Simulation summary

Task: estimate the PBEsol on HSE06 geometries result for Al on Si's site next to interstitial C in diamond cubic Si (space group Fd-3m) (charge 0, spin 1/2, about C2v symmetry, nucleus: Si with 3 Si at 2.33 to 2.34 Å and 1 Al at 2.35 Å, 3.51 Å from the atom with the most spin, mean of 2 alike) (remark: the isotropic part lacks core polarization).
Answer: isotropic hyperfine interaction with the ²⁹Si nucleus -36.2 MHz and b(²⁹Si) (A∥ = a + 2b) -3.69 MHz